Simulation summary

PW6B95-D3(BJ)//ωB97X-D3(BJ) run on abstraction reaction CH3 + Sc(N(CH3)2)3 → Sc(CH3NCH2)(N(CH3)2)2 + CH4 (gas phase) (remark: the same calculation in ωB97M-V missed its lab check on activation energies) finished: 298 K activation enthalpy for the doublet channel measured from the separated-reactant asymptote = -9.8 kJ mol⁻¹
optB88-vdW//rev-vdW-DF2 run on SiH2I2 adsorbed on Ni-terminated δ-Ni2Si(100) (axes b < a < c) precovered with 5.7 Cl per nm², 1.05 nm² cell (remark: the same calculation in rev-vdW-DF2 missed its lab check on clean surfaces; an adsorbed state may be short-lived; it may split as it lands) finished: chemisorption or physisorption energy (negative if bound) = -1.49 eV
rev-vdW-DF2 run on transition state for N diffusion into the stepped Rh(211) surface, the most weakly bound atom of an adsorbed layer of 9.9 N atoms/nm² (7 per cell), with the others left on the surface, between its most stable site up to 2.15 Å deep and that 2.15 to 4.3 Å deep (remark: a whole plane shifted sideways, so it may depend on the slab's size) finished: maximum displacement of a substrate atom due to all N atoms in the supercell = 1.01 Å, N-induced host strain energy (supercell total for all N atoms) = 5.40 eV
PBEsol on r2SCAN geometries run on excess Re atom in non-crystalline WSi2, relaxed from the largest voids, mean over sites (remark: not checked against measurements; a learned potential made the glass) finished: solution energy referenced to bulk Re = -0.62 eV
r2SCAN+rVV10 run on Pca2₁ HfO2 with Ca on 3.12% and W on 3.12% of the cation sites, stress-free, one quasi-random Hf30CaWO64 cell finished: mean strain-clamped static permittivity, electronic plus ionic = 21.7, clamped static relative permittivity along a (long axis) = 19.4, clamped static relative permittivity along b = 23.4, static dielectric constant along the polar c axis at fixed strain = 22.3
HSE run on amorphous HfO2 on amorphous InGa3Zn2O8, added N atom (bonded to 2 Ga at 1.90 to 1.99 Å, 1 Zn at 1.95 Å and 1 Hf at 2.39 Å; 0.7 Å into the amorphous InGa3Zn2O8 from the interface) at an O vacancy with 2 N in place of 2 O beside it (charge 0; 0.2 Å into the amorphous InGa3Zn2O8 from the interface) in a stack (remark: one small model of the interface; includes a wider rearrangement of the stack; atoms move off their sites) finished: nitrogen partial atomic charge (IAO scheme, ground state) = -1.12 e
HSE run on Mn-doped wurtzite ZnO with Mn on 33.3% of cation sites, stress-free, one quasi-random Zn32Mn16O48 cell, single domain (remark: not checked against measurements; an electronic state is unsure) finished: elastic stiffness C11 = 193 GPa, elastic stiffness C12 = 117 GPa, elastic stiffness C13 = 104 GPa, elastic stiffness C33 = 191 GPa, elastic stiffness C44 = 37 GPa
rev-vdW-DF2 run on adsorbate-free Mo(110) surface, ordered monolayer of the alcohol C10H5F17O (R-OH → RO* + ½ H2, R = 1H,1H,2H,2H-perfluorodecyl), 2.38 molecules per nm², 1 per cell (remark: not checked against measurements) finished: reaction energy per molecule relative to the uncoated surface and gas-phase molecules (negative = favorable) = -2.35 eV, energy change per unit area on reaction of the gas with the uncoated surface (negative if energy is released) = -5.6 eV/nm², Φ_bare = 4.84 eV
transition-state theory on RPBE with r2SCAN+rVV10's prefactor run on single Hf adatom at a close-packed step on the Pt(100) surface (remark: the same calculation in r2SCAN+rVV10 missed its lab check on barriers; the adatom is metastable, as it's lower once it enters or rearranges the surface; the prefactor is assumed, and may be tenfold off) finished: push-out rate per path for descending the step at 25 °C = 880000 s⁻¹, push-out rate per path for descending the step at 100 °C = 1.7e+07 s⁻¹, push-out rate per path for descending the step at 250 °C = 5.2e+08 s⁻¹, push-out rate per path for descending the step at 400 °C = 3.4e+09 s⁻¹
r²SCAN run on a-In–Ga–Zn–O with cation ratio In:Ga:Zn = 1:3:6, O atom (bonded to 1 Ga and 2 Zn; 3.91 Å from the defect) at interstitial H (charge -1; as a hydroxyl; nearest metals Zn at 2.6 Å, Zn at 2.6 Å, Zn at 2.6 Å, Ga at 2.6 Å and Zn at 2.8 Å) (remark: not checked against measurements; a learned potential made the glass; it may ionize in a larger cell; metals trap two of the electrons, and in HSE06 such forms are almost never as stable as charge +1; includes a lasting rearrangement of the glass; without the cell's charged background, about 0.2 eV higher per unit of positive charge; with the core hole its sign may differ) finished: initial-state contribution to the O 1s binding energy shift from the average over O atoms in the defect-free film = -0.69 eV, O 1s BE shift (initial state only, same atom, defective minus pristine) = -0.31 eV
PBEsol on HSE06 geometries run on ordered Hf0.5Zr0.5O2 (Pc, no. 7), complex of C replacing O and Y replacing Hf, polar orthorhombic phase, Hf and Zr in alternate (001) planes, charge 0, spin 1/2, on the O site with 2 Hf and 2 Zr at a mean 2.19 Å, about C1 symmetry, nucleus: O with 2 Zr at 2.10 to 2.17 Å, 1 Hf at 2.18 Å and 1 Y at 2.23 Å, 2.89 Å from the atom with the most spin (remark: this charge is never the stable one) finished: ¹⁷O isotropic hyperfine coupling constant = -5.25 MHz, anisotropic ¹⁷O hyperfine coupling constant b (A∥ = a + 2b) = -2.27 MHz, ¹⁷O quadrupolar coupling constant CQ = -1.36 MHz, net spin within the atom's Voronoi cell = 0.017 electrons
ωB97M-V/SMD//B3LYP-D4 run on intermediate of the aqueous Ga(NH2)2(NH3)-NHGa(NH2)2(NH3) + HF2⁻ reaction (Ga–N cleavage, GaN cluster model), 3 further explicit waters, etchant at 1 mol/L, a path on which the metal first binds the new group; at this point: with the bond whole and a new group other than water on the metal finished: Wiberg bond index of the Ga–N bond to the leaving group = 0.46, IAO net charge q(Ga) of the central atom = 1.20 e, IAO partial charge of the leaving nitrogen atom = -0.92 e
r2SCAN+rVV10 run on single Ar atom on a freestanding 1H-WSe2 monolayer with one Se vacancy in the top surface (remark: bonds of the sheet break open; new bonds form within the sheet) finished: zero-point energy shift of the penetration transition state relative to the free-gas limit = 0.034 eV
r²SCAN run on Ge, complex of Bi at a substitutional site and P at a substitutional site, at the measured lattice, charge 0, atom: Ge with 1 P at 2.36 Å and 3 Ge at 2.45 to 2.47 Å, 2.4 Å from the defect finished: ground-state q_Bader(Ge) = 0.15 e, Bader charge difference Δq of Ge (defective minus pristine crystal) = 0.15 e
ωB97X-D3(BJ) run on gas-phase reaction Hf(CH3CH(CH3)O)4 + SiH3NHSiH3 → Hf(CH3CH(CH3)O)3(N(SiH3)2) + CH3CH(CH3)OH, second reactant: a molecular model of an imide bridge; surface modeled: silicon nitride finished: length of the reacting Hf–O bond in the first reactant = 1.94 Å, Hf-O Mayer BO (reacting bond, reactant 1) = 1.00, atomic charge of Hf in the first reactant from Hirshfeld population analysis = 0.82 e, r(H-N) for the reacting bond of reactant 2 = 1.01 Å, Mayer bond index for the H-N bond that reacts in the second reactant = 0.91
PBE0-D3(BJ)/SMD//B3LYP-D4 with no outer waters run on formation of [VO2(C2H5NO2)2(H2O)]⁺ from [VO(C2H5NO2)(OH)2(H2O)2]⁺ and C2H5NO2 in water with loss of 2 H2O, ligand, in any protonation state: glycinate (remark: not checked against measurements, and ωB97M-V/SMD's mean absolute error on binding constants is 9.3 log units) finished: decadic logarithm of Keq at 25 °C = 6.0
optB86b-vdW on r2SCAN geometries run on HfB2 (P6/mmm, no. 191), Ir replacing Hf, rich limits set by the pure elements or spontaneous vacancies, ignoring other compounds (remark: not checked against measurements; may not be converged with the cell's size) finished: dissolution energy of Ir from bulk Ir (Hf-rich) = 5.51 eV, dissolution energy of Ir from bulk Ir (B-rich) = 2.39 eV
r²SCAN run on antipolar orthorhombic (Pbca) HfO2 with C on 3.12% of the anion sites and compensating vacancies on 3.12% of the O sites, stress-free, Hf32C2O60 cell (remark: not checked against measurements) finished: shortest edge length of the pseudo-cubic unit cell = 5.035 Å, median of the three pseudocubic lattice parameters = 5.086 Å, longest pseudocubic lattice parameter = 5.209 Å
r²SCAN run on amorphous indium gallium oxide with an atomic In:Ga ratio of 2:1, In atom (bonded to 6 O; 3.13 Å from the defect) at interstitial H (charge -1; as a hydroxyl; nearest metals In at 2.5 Å, Ga at 2.7 Å, In at 2.8 Å, In at 2.8 Å and Ga at 2.9 Å) (remark: such values missed their lab check, which had only other elements; a learned potential made the glass; it may ionize in a larger cell; metals trap two of the electrons, and in HSE06 such forms are almost never as stable as charge +1; includes a lasting rearrangement of the glass) finished: ¹¹⁵In NQCC (C_Q) = -171 MHz, quadrupolar asymmetry = 0.70
rev-vdW-DF2 on r2SCAN+rVV10 geometries run on amorphous Zn2SiO4, reaction Si-O + H2 → Si-H + H-O of one molecule with one Si-O bond, mean over 3 typical bonds (remark: the same calculation in r2SCAN+rVV10 missed its lab check on reaction energies; a learned potential made the glass; the search is unsure in glasses with a metal; reducing the cations instead may be far more favourable; many such bonds gave no path; at some sites the attacked bond doesn't fully break) finished: overall reaction energy from the free gas molecule and guest-free glass to the product (negative if downhill) = 1.17 eV
r²SCAN run on Si, complex of Pt at a substitutional site and Te at a substitutional site, net spin 0 μB at charge +2 and 1 μB at charge +1 (remark: such barriers missed their lab check, and real ones can be far lower) finished: Marcus-theory energy barrier to electron capture, initial charge +2 = 0.88 eV, classical thermal barrier for hole capture from the 1D configuration-coordinate model, starting charge state +1 = 0.00 eV, Marcus activation energy for hole capture by the defect in charge state +1 = 0.00 eV
HSE06 on r2SCAN geometries run on amorphous gallium zinc oxide with an atomic Ga:Zn ratio of 1:1, Zn atom (bonded to 4 O; 3.95 Å from the defect) at interstitial H (charge -1; as H on metal; nearest metals Zn at 1.7 Å, Zn at 1.8 Å, Zn at 2.3 Å, Zn at 2.4 Å and Zn at 2.7 Å) (remark: such values missed their lab check; a learned potential made the glass; usually not the lowest form at this charge; includes a lasting rearrangement of the glass) finished: nuclear quadrupole coupling constant C_Q of ⁶⁷Zn = 22.1 MHz
PBEsol ΔSCF on r2SCAN+rVV10 geometries run on clean p(2×2)-reconstructed Si0.5Ge0.5(100) surface with asymmetric dimers, surface Si atom (bonded to 3 Ge, and to F of the adsorbate; 0.5 Å below the adsorbate-free surface's top heavy atom) beside reacted SiF4 (split into F3Si (on Ge) and F (on Si)), coverage 0.82 per nm² (remark: its lab check passed, but had no case like this; one random arrangement of the alloy; other products may be lower) finished: Si 2p3/2 core-level binding energy (CLBE, from the surface's pre-adsorption vacuum level, aligned to one measured peak) = 105.31 eV, Si 2p3/2 binding energy shift relative to the substrate peak = 1.02 eV
HSE run on 4H-SiC, complex of Si on the C site and vanadium replacing Si, 4H polytype, charge 0, spin 1/2, on the quasi-cubic site of C and the quasi-cubic site of Si, about C1 symmetry, nucleus: V with 4 C at 1.90 to 2.40 Å and 2 Si at 2.28 to 2.61 Å, part of the defect and with the most spin (remark: not checked against measurements) finished: ⁵¹V nuclear quadrupole coupling constant (NQCC) = 3.88 MHz, η_EFG = 0.70
HSE run on sapphire (Al2O3), complex of Y replacing Al and Zn replacing Al, in its lowest form at each charge (remark: not checked against measurements) finished: trap level Et − Ev (+/0) = 0.68 eV, shift per unit pressure of the (+1/0) defect level measured from the valence band edge, ET − EV = -10 meV/GPa, ∂(E_CBM − ε(+1/0))/∂P = 61 meV/GPa
optB88-vdW on rev-vdW-DF2 geometries run on adsorbate-free β-phase Ga2O3(010), ordered monolayer of the thiol C8H18S (R-SH → RS* + H*, R = octyl, H* on a surface anion), 4.37 molecules per nm², 3 per cell (remark: not checked against measurements; the uncoated surface has a lower, rebuilt form) finished: reaction energy per molecule relative to the uncoated surface and gas-phase molecules (negative = favorable) = -2.81 eV
r2SCAN ΔSCF on r2SCAN+rVV10 geometries run on bare, unpassivated (111) Cu2O, C atom (in C3H9Si; bonded to 3 H and Si, and to Cu of the surface) of reacted SiMe3Cl (split into C3H9Si (on Cu and O) and Cl (on Cu)), coverage 0.81 per nm² (remark: not checked against measurements; another termination may be more stable; the surface is metastable, as it has a lower form; includes a rearrangement of the slab; other products may be lower) finished: C 1s BE shift referenced to C attached to 3 H and one Si in chlorotrimethylsilane vapor = -0.45 eV, initial-state C 1s binding energy shift vs. C bonded to 3 H and Si in gas-phase SiMe3Cl = 1.61 eV, core-hole screening contribution to the carbon 1s shift relative to C bonded to 3 H and Si in gaseous Me3SiCl = -2.06 eV
optB86b-vdW on r2SCAN geometries run on ZrN (Fm-3m), interstitial Mg (remark: not checked against measurements) finished: solution energy of Mg relative to bulk Mg = 8.41 eV
r2SCAN+rVV10 + transition-state theory with a kT/h prefactor run on a Ge dangling bond (backed by two Ge and one Si) near the interface of SiO2 on relaxed Si0.25Ge0.75(001), 0.5 Å into the Si0.25Ge0.75 from interface 2, total charge 0, reaction: Ge• + HCl → Ge-Cl + H (remark: one path at one site in one model; the released atom ends up bonded, not free; more than one step, with one saddle converged; not checked against measurements) finished: log10 of the ZPE-corrected reverse rate constant in s⁻¹ at 125 °C = 1.7, log10 of the ZPE-corrected reverse rate constant in s⁻¹ at 400 °C = 6.5
HSE run on zinc-blende GaAs (F-43m), C on As's site next to a vacancy of As, charge +1, spin 1/2, about Cs symmetry, nucleus: As with 4 Ga at 2.44 to 2.47 Å, 2.44 Å from the atom with the most spin (remark: this charge is never the stable one) finished: ⁷⁵As NQCC = 26.9 MHz, η_EFG = 0.14, net spin within the atom's Voronoi cell = 0.043 electrons, s contribution to the site's PAW-sphere spin magnetisation = 0.001 electrons, p-projected spin magnetization within the atom's PAW sphere = 0.018 electrons, d-projected spin magnetization within the atom's PAW sphere = 0.001 electrons
PBEsol on r2SCAN geometries run on interstitial La solute atom in hydrogenated amorphous silicon carbonitride SiCN:H (21% H), Fermi level at mid-gap (remark: not checked against measurements; the glass is a bond-switching model; the guest binds to a flaw of the glass in some cells) finished: energetically favoured charge state = 1 e
HSE run on monoclinic ZrO2, Tc replacing Zr, net spin 2 μB at charge -3 and 1 μB at charge -4, in a metastable form at charge -4 (remark: one charge is never the lowest (negative U); the spin is unsure; one charge would lose its carrier to a band) finished: ΔQ (-3/-4) = 3.86 amu^½ Å, maximum atomic displacement between charge states -3 and -4 = 0.27 Å